Computed values

When KCuS [P63/mmc] is calculated with HSE, the calculated band gap is 1.73 eV. We ran HSE on rubidium tribromoplumbate (RbPbBr₃) [R3̄, no. 148] and found that its calculated band gap is 4.20 eV. When NaAgBr₃ [P2₁/c, no. 14] is calculated with r²SCAN, the calculated band gap is 0.00 eV. When CrGeO4 [I41/a] is calculated with HSE, the calculated band gap is 1.67 eV.